DFT results

a-SiO2 (4.1 OH/nm²), reaction O-H* + HfCp(OMe)3 → O-Hf(C5H5)(OMe)2* + MeOH (HfCp(OMe)3 = (cyclopentadienyl)trimethoxohafnium) at a full inhibitor layer of acetic acid (bound by AcOH + OH* → C2H3O2* + H2O; 3.4 per nm²), 1.45 nm² slab cell, gas phase at 10 Pa by transition-state theory on optB88-vdW//r2SCAN+rVV10 (remark: not checked against measurements; one patch of a glass that a learned potential made; the slab has a lower form; with estimated vibrations) → log10 of the net rate per site in s⁻¹ at 150 °C, ignoring competing reactions -0.6, log10 of the net rate per site in s⁻¹ at 250 °C, ignoring competing reactions -1.7, log10 of the net rate per site in s⁻¹ at 350 °C, ignoring competing reactions -2.4